Simulation summary

Calculations on CaGeO3(11-20) [R-3] (5.2 Å thick film) with DFT (PBEsol) yield a conduction band minimum below the vacuum level of 3.05 eV.
With DFT (PBEsol), we obtain for the (010) surface of K2SrCd2O4 [C2/m] (7.4 Å film) a conduction band minimum below the vacuum level of 2.39 eV.
With mBEEF, we obtain for MgInVCl6(11-20) [P312] (12.6 Å thick film) a conduction band minimum below the vacuum level of 6.01 eV.
Calculations on In2AlP3(110) [Cmc2_1] (4.0 Å thick film) with HSE06 hybrid DFT yield a conduction band minimum below the vacuum level of 3.19 eV.
With HISS, we obtain for a two-dimensional (2D) nanosheet of BiSBr [P2_1/m] (2 ML) a conduction band minimum below the vacuum level of 4.83 eV.
With HSE06 hybrid DFT, we obtain for Ag2S(001) [P2_12_12_1] (7.1 Å thick film) a conduction band minimum below the vacuum level of 4.41 eV. In experiments on Ag2S (P21/c), the electron affinity is 3.66 eV.
With DFT (PBEsol), we obtain for NaBa2O6I(110) [Fm-3m] (11.7 Å thick film) a conduction band minimum below the vacuum level of 3.51 eV.
With HSE06 hybrid DFT, we obtain for Rb2K2BeAs2(11-20) [R-3m] (11.4 Å thick film) a conduction band minimum below the vacuum level of 1.89 eV.
Calculations on a two-dimensional (2D) nanosheet of V2O5 [C2/m] (thickness 1 layer) with r2SCAN+D3(BJ) yield a conduction band minimum below the vacuum level of 6.73 eV. When V2O5 (Pmmn) is measured, the electron affinity is 6.46 eV.
With DFT (PBEsol), we obtain for LuSeO3F(010) [P2_1/m] (3.4 Å thick film) a conduction band minimum below the vacuum level of 2.61 eV.
Calculations on elpasolite Rb2NaNiF6(110) (5.9 Å thick film) with HSEsol (remark: doubtful: this k-mesh is coarse for a metal) yield a conduction band minimum below the vacuum level of 4.56 eV.
Calculations on Sr2TeBr2(11-20) [P-3m1] (4.7 Å thick film) with HSE12 yield a conduction band minimum below the vacuum level of 2.05 eV.
Calculations on InAlTe3(010) [Cc] (6.4 Å thick film) with r2SCAN meta-GGA yield a conduction band minimum below the vacuum level of 4.25 eV.
Calculations on CdSn4Te5(100) [I4] (9.8 Å thick film) with HISS (remark: doubtful: this k-mesh is coarse for a metal) yield a conduction band minimum below the vacuum level of 3.93 eV.
Calculations on the (110) surface of Tl4ZrTe4 [C2/m] (4.0 Å film) with r2SCAN+rVV10 yield a conduction band minimum below the vacuum level of 3.69 eV.
Calculations on the point defect N_O (site 2 of 2) in a sheet of MoO2Cl2 (1 of 8 replaced) with HSEsol yield a conduction band minimum below the vacuum level of 7.33 eV.
Calculations on a two-dimensional (2D) nanosheet of PdSeS [P3m1] (thickness 1 layer) with rev-vdW-DF2 (remark: doubtful) yield a conduction band minimum below the vacuum level of 4.82 eV.
Calculations on a slab cut parallel to the (100) plane of BeCN2 (thickness t ≈ 9 Å (ordered-cell indices), Ge substitution at the outermost C sites) with sX-LDA yield a conduction band minimum below the vacuum level of 4.34 eV.
With DFT (PBEsol), we obtain for the (110) surface of Sr2AuBi [Fm-3m] (11.1 Å film) a conduction band minimum below the vacuum level of 2.95 eV.
Calculations on Zr2N2Te(11-20) [P6_3/mmc] (7.3 Å thick film) with HISS yield a conduction band minimum below the vacuum level of 4.28 eV.
With WC, we obtain for InAlAsSb(11-20) [P3m1] (8.6 Å thick film) a conduction band minimum below the vacuum level of 3.73 eV.
Calculations on the (110) surface of Cd2HgSSe2 [Cmc21] (12.8 Å film) with rev-vdW-DF2 yield a conduction band minimum below the vacuum level of 4.88 eV.
With HSE06 hybrid DFT, we obtain for the (11-20) surface of CaMg2PBi [P3m1] (8.9 Å film) a conduction band minimum below the vacuum level of 3.13 eV.
Calculations on the (010) surface of CsK2Cl3 [Immm] (9.8 Å film) with optPBE-vdW yield a conduction band minimum below the vacuum level of 1.75 eV.